Computed values

Formula  Space group  Case  Functional  Result  expt.
Bi3Te4  R-3m  -  DFT (PBEsol)  theoretical density 8.11 g/cm^3; formation energy ΔEcp relative to the most competing phases 43 meV per atom; total density of states (TDOS) at EF 0.46 per eV per atom  -
KGeON  Pca21  -  DFT (r2SCAN)  theoretical density 3.87 g/cm^3; formation energy ΔEcp relative to the most competing phases -66 meV per atom; E_coh 4.23 eV atom⁻¹  -
ZrSiSe  P4/nmm  -  DFT (r2SCAN)  theoretical density 5.84 g/cm^3; E_coh 5.50 eV atom⁻¹; total density of states (TDOS) at EF 0.076 per eV per atom  density 5.98 g/cm³ (tetragonal, X-ray density)
Ag2HgSiSe4  I-4  -  r²SCAN+rVV10  theoretical density 6.20 g/cm^3; formation energy ΔEcp relative to the most competing phases 20 meV per atom; E_coh 3.13 eV atom⁻¹  -
PtAs  P6_3/mmc  -  DFT (r2SCAN)  theoretical density 12.61 g/cm^3; formation energy ΔEcp relative to the most competing phases 192 meV per atom; E_coh 4.53 eV atom⁻¹; total density of states (TDOS) at EF 0.48 per eV per atom  -
Sr2Ga2O5  Ima2  -  r²SCAN+rVV10  theoretical density 5.55 g/cm^3; formation energy ΔEcp relative to the most competing phases 14 meV per atom; E_coh 5.32 eV atom⁻¹  -
Sm8Pd7ZnSb16  I-4m2  -  DFT (r2SCAN)  theoretical density 8.50 g/cm^3; formation energy ΔEcp relative to the most competing phases 38 meV per atom; total density of states (TDOS) at EF 0.55 per eV per atom  -
Ca5B3N6  Im-3m  -  DFT (r2SCAN)  theoretical density 2.66 g/cm^3; formation energy ΔEcp relative to the most competing phases 41 meV per atom; E_coh 5.39 eV atom⁻¹; total density of states (TDOS) at EF 0.38 per eV per atom  -
Ga2AlN3  Imm2  -  r²SCAN+rVV10  theoretical density 5.25 g/cm^3; formation energy ΔEcp relative to the most competing phases 12 meV per atom; E_coh 5.05 eV atom⁻¹  -
Bi2GeTe4  R-3m  -  r²SCAN+rVV10  theoretical density 7.28 g/cm^3; formation energy ΔEcp relative to the most competing phases 23 meV per atom; E_coh 2.91 eV atom⁻¹  density 7.512 g/cm³ (trigonal, calculated from X-ray cell)
Cu16Fe8SnSi7Se32  C2  -  DFT (r2SCAN)  theoretical density 5.25 g/cm^3; formation energy ΔEcp relative to the most competing phases 23 meV per atom; E_coh 3.75 eV atom⁻¹  -
SrW31  Fm-3m  -  DFT (r2SCAN)  theoretical density 18.56 g/cm^3; formation energy ΔEcp relative to the most competing phases 192 meV per atom; E_coh 7.58 eV atom⁻¹; total density of states (TDOS) at EF 0.46 per eV per atom  -
Ca4BiBr5  C2/m  -  r²SCAN+rVV10  theoretical density 3.87 g/cm^3; formation energy ΔEcp relative to the most competing phases 29 meV per atom; E_coh 3.86 eV atom⁻¹  -
La4Se2I3  P-3m1  -  r²SCAN+rVV10  theoretical density 6.00 g/cm^3; formation energy ΔEcp relative to the most competing phases 23 meV per atom; E_coh 4.81 eV atom⁻¹; total density of states (TDOS) at EF 0.61 per eV per atom  -
BaAg2GeS4  I222  -  DFT (r2SCAN)  theoretical density 4.81 g/cm^3; E_coh 3.87 eV atom⁻¹  BaAg2GeS4 (tetragonal, I-42m): density 4.898 g/cm³ (calculated from X-ray cell)
TmFe4Si2  Pnnm  no spin  DFT (r2SCAN)  theoretical density 8.38 g/cm^3; total density of states (TDOS) at EF 1.446 per eV per atom  -
HoB  Cmcm  -  r²SCAN+rVV10  theoretical density 8.25 g/cm^3; formation energy ΔEcp relative to the most competing phases 42 meV per atom; total density of states (TDOS) at EF 0.57 per eV per atom  -
Ni2CoSe4  C2/m  -  DFT (r2SCAN)  theoretical density 7.00 g/cm^3; formation energy ΔEcp relative to the most competing phases 69 meV per atom; E_coh 3.76 eV atom⁻¹; total density of states (TDOS) at EF 0.37 per eV per atom  -
Th3P2Te  P6_3/mmc  -  DFT (r2SCAN)  theoretical density 8.94 g/cm^3; formation energy ΔEcp relative to the most competing phases 15 meV per atom; E_coh 6.08 eV atom⁻¹; total density of states (TDOS) at EF 0.60 per eV per atom  -
Sr2CdTeO6  Fm-3m  -  r²SCAN+rVV10  theoretical density 6.18 g/cm^3; formation energy ΔEcp relative to the most competing phases 59 meV per atom; E_coh 4.67 eV atom⁻¹  -
B2 MgRh  -  -  DFT (r2SCAN)  theoretical density 7.17 g/cm^3; formation energy ΔEcp relative to the most competing phases -62 meV per atom; E_coh 4.04 eV atom⁻¹; total density of states (TDOS) at EF 0.45 per eV per atom  -
Hg24Zn7RuSe32  Fmm2  -  r²SCAN+rVV10  theoretical density 7.54 g/cm^3; formation energy ΔEcp relative to the most competing phases 62 meV per atom; E_coh 2.25 eV atom⁻¹; total density of states (TDOS) at EF 0.07 per eV per atom  -
Ta3V7Si6  Cm  -  DFT (r2SCAN)  theoretical density 8.05 g/cm^3; formation energy ΔEcp relative to the most competing phases 33 meV per atom; E_coh 5.90 eV atom⁻¹; total density of states (TDOS) at EF 0.50 per eV per atom  -
ZrNb5C5  C2/m  -  DFT (r2SCAN)  theoretical density 7.47 g/cm^3; formation energy ΔEcp relative to the most competing phases 48 meV per atom; E_coh 7.60 eV atom⁻¹; total density of states (TDOS) at EF 0.33 per eV per atom  -